Calculated properties

gas-phase ion-pair dissociation e⁻ + TaF$_{5}$(OH$_{2}$) → TaF$_{4}$(OH$_{2}$)⁺ + F⁻ + e⁻ by PBE0-D3(BJ)//ωB97X-D3(BJ) (remark: not checked against measurements) => thermodynamic threshold (T = 0 K) 9.46 eV
gas-phase dissociative electron attachment e⁻ + MoO(OMe) → Mo(OMe) + O⁻ by B2GP-PLYP-D3(BJ)//ωB97X-D3(BJ) (remark: not checked against measurements) => thermodynamic threshold (T = 0 K) 5.58 eV
gas-phase dissociative electron attachment e⁻ + MgCl(OtBu) → Mg(OtBu)⁻ + Cl by ωB97M-V//ωB97X-D3(BJ) (remark: not checked against measurements) => thermodynamic threshold (T = 0 K) 3.56 eV
gas-phase dissociative ionization e⁻ + HNMe2 → CH2NHMe + H⁺ + 2 e⁻, parent molecule: dimethylamine by B2GP-PLYP-D3(BJ)//ωB97X-D3(BJ) (remark: this method's mean absolute error is over its lab check's limit) => thermodynamic threshold (T = 0 K) 17.38 eV
gas-phase dissociative ionization e⁻ + GaMe(OMe)2 → Ga(OMe)2⁺ + CH3 + 2 e⁻ by r²SCAN-D4//ωB97X-D3(BJ) (remark: not checked against measurements) => thermodynamic threshold (T = 0 K) 10.47 eV
dissociative attachment process e + SiCl$_{2}$I$_{2}$ → Cl + SiClI$_{2}$⁻ in the gas phase by B2GP-PLYP-D3(BJ)//ωB97X-D3(BJ) (remark: not checked against measurements) => thermodynamic threshold (T = 0 K) 1.24 eV
gas-phase dissociative ionization e⁻ + Si(NMe2)2(NEtMe) → Si(NMe2)(NEtMe)⁺ + NMe2 + 2 e⁻ by B2GP-PLYP-D3(BJ)//ωB97X-D3(BJ) (remark: not checked against measurements) => thermodynamic threshold (T = 0 K) 9.30 eV
the gas-phase dissociative ionization e⁻ + SnF3Br → SnF2Br + F⁺ + 2 e⁻ by ωB97M-V//ωB97X-D3(BJ) (remark: not checked against measurements) => thermodynamic threshold (T = 0 K) 21.97 eV
gas-phase ion-pair formation e⁻ + n-C3F7OCH3 → C2F5⁻ + CH3OCF2⁺ + e⁻, parent molecule: heptafluoropropyl methyl ether by PBE0-D3(BJ)//ωB97X-D3(BJ) (remark: not checked against measurements) => thermodynamic threshold (T = 0 K) 9.27 eV
gas-phase dissociative attachment (e + In(NH$_{2}$)$_{3}$ → NH$_{2}$ + In(NH$_{2}$)$_{2}$⁻) by CCSD(T)//ωB97X-D3(BJ) (remark: not checked against measurements) => thermodynamic threshold (T = 0 K) 1.21 eV
gas-phase dissociative ionization e⁻ + SiH3(OMe) → SiH3⁺ + OCH3 + 2 e⁻ by CCSD(T)//ωB97X-D3(BJ) (remark: not checked against measurements) => thermodynamic threshold (T = 0 K) 12.83 eV
reaction SiH$_{3}$(CF$_{3}$)(g) + e⁻ → SiH$_{3}$⁺(g) + CF$_{3}$(g) + 2e⁻ by B2GP-PLYP-D3(BJ)//ωB97X-D3(BJ) (remark: not checked against measurements) => thermodynamic threshold (T = 0 K) 11.57 eV
dissociative electron attachment to gas-phase IrI yielding I⁻ and Ir by ωB97M-V//ωB97X-D3(BJ) (remark: not checked against measurements) => thermodynamic threshold (T = 0 K) -0.35 eV
the gas-phase dissociative electron attachment e⁻ + PtO(OH) → PtO + OH⁻ by PBE0-D3(BJ)//ωB97X-D3(BJ) (remark: not checked against measurements) => thermodynamic threshold (T = 0 K) 1.77 eV
gas-phase dissociative ionization e⁻ + As(SiMe3)Cl2 → As(SiMe3)Cl + Cl⁺ + 2 e⁻ by PBE0-D3(BJ)//ωB97X-D3(BJ) (remark: not checked against measurements) => thermodynamic threshold (T = 0 K) 16.22 eV
F⁻ + RuF5⁺ ion-pair channel of gas-phase RuF6 under electron impact by ωB97M-V//ωB97X-D3(BJ) (remark: not checked against measurements) => thermodynamic threshold (T = 0 K) 10.55 eV
gas-phase dissociative electron attachment e⁻ + TaO(OMe)2 → Ta(OMe)2⁻ + O by CCSD(T)//ωB97X-D3(BJ) (remark: not checked against measurements; a ground state's spin is unsure) => thermodynamic threshold (T = 0 K) 7.33 eV
dissociative attachment process e + TeS$_{2}$ → S⁻ + TeS in the gas phase by r²SCAN-D4//ωB97X-D3(BJ) (remark: not checked against measurements) => thermodynamic threshold (T = 0 K) 0.53 eV
the gas-phase dissociative ionization e⁻ + RuOCl2 → RuCl2⁺ + O + 2 e⁻ by B2GP-PLYP-D3(BJ)//ωB97X-D3(BJ) (remark: not checked against measurements; a ground state's spin is unsure) => thermodynamic threshold (T = 0 K) 14.35 eV
process AuBr$_{3}$(g) + e⁻ → AuBr$_{2}$(g) + Br⁺(g) + 2e⁻ by r²SCAN-D4//ωB97X-D3(BJ) (remark: not checked against measurements; includes a large, rough spin-orbit shift) => thermodynamic threshold (T = 0 K) 12.77 eV
gas-phase dissociative ionization e⁻ + Si(NMe2)2(OEt) → Si(NMe2)(OEt) + NMe2⁺ + 2 e⁻ by PBE0-D3(BJ)//ωB97X-D3(BJ) (remark: not checked against measurements; a ground state's spin is unsure; the ion is taken intact, though it has a lower isomer) => thermodynamic threshold (T = 0 K) 10.59 eV
the gas-phase ion-pair formation e⁻ + AsMe2(iPr) → AsMe(iPr)⁺ + CH3⁻ + e⁻ by CCSD(T)//ωB97X-D3(BJ) (remark: not checked against measurements) => thermodynamic threshold (T = 0 K) 10.17 eV
the gas-phase dissociative ionization e⁻ + Mo(NtBu)2(OH)2 → Mo(NtBu)(OH)2⁺ + NtBu + 2 e⁻ by r²SCAN-D4//ωB97X-D3(BJ) (remark: not checked against measurements) => thermodynamic threshold (T = 0 K) 11.18 eV
gas-phase dissociative electron attachment e⁻ + InEt2 → InEt⁻ + C2H5 by r²SCAN-D4//ωB97X-D3(BJ) (remark: not checked against measurements) => thermodynamic threshold (T = 0 K) 0.52 eV
gas-phase dissociative electron attachment e⁻ + NHEt → C2H5⁻ + NH, parent molecule: ethylaminyl radical by B2GP-PLYP-D3(BJ)//ωB97X-D3(BJ) (remark: not checked against measurements) => thermodynamic threshold (T = 0 K) 3.59 eV
CF3O⁻ + CHF2⁺ ion-pair channel of gas-phase CF3OCHF2 under electron impact, parent molecule: difluoromethyl trifluoromethyl ether by r²SCAN-D4//ωB97X-D3(BJ) (remark: not checked against measurements) => thermodynamic threshold (T = 0 K) 8.65 eV
gas-phase electron–(COF)$_{2}$ collision process yielding the CFCFO⁺ fragment ion, a neutral O atom and 2 free electrons, parent molecule: oxalyl fluoride by ωB97M-V//ωB97X-D3(BJ) => thermodynamic threshold (T = 0 K) 18.06 eV
gas-phase dissociative electron attachment e⁻ + VMe3 → VMe2⁻ + CH3 by PBE0-D3(BJ)//ωB97X-D3(BJ) (remark: not checked against measurements) => thermodynamic threshold (T = 0 K) 1.59 eV
gas-phase dissociative electron attachment e⁻ + AlF3(SMe2) → AlF2(SMe2) + F⁻ by CCSD(T)//ωB97X-D3(BJ) (remark: not checked against measurements) => thermodynamic threshold (T = 0 K) 3.74 eV
gas-phase dissociative electron attachment e⁻ + CuH(dmap) → Cu(dmap)⁻ + H, dmap: 1-dimethylamino-2-propoxo by B2GP-PLYP-D3(BJ)//ωB97X-D3(BJ) (remark: not checked against measurements) => thermodynamic threshold (T = 0 K) 1.30 eV
process OsI3(g) + e⁻ → OsI2(g) + I⁺(g) + 2e⁻ by r²SCAN-D4//ωB97X-D3(BJ) (remark: not checked against measurements; includes a large, rough spin-orbit shift) => thermodynamic threshold (T = 0 K) 12.86 eV
the gas-phase dissociative electron attachment e⁻ + Bi(NMe2) → Bi⁻ + NMe2 by PBE0-D3(BJ)//ωB97X-D3(BJ) (remark: not checked against measurements; a ground state's spin is unsure) => thermodynamic threshold (T = 0 K) 0.42 eV